{"formula": "C3H3BrN2O3", "sg": "P2_1/m", "case": "-0.5% equibiaxial strain in (001)", "xc": "HSE06+D3", "longest distance from N to its first shell of neighbours [Å]": 1.378, "strain normal to the (001) plane [%]": 0.246}
{"formula": "N4 Sc2 Ta1 Zr1", "sg": "P2/m", "case": "+2.25% uniaxial strain parallel to [001]", "xc": "r2SCAN", "longest distance from N to its first shell of neighbours [Å]": 2.306, "mean transverse strain [%]": -0.521}